Formula, Space group, Method, Bulk modulus B0 [GPa]
SrCaS4, "P4/nbm, No. 125", PET-OMAD-S (machine-learned potential), 56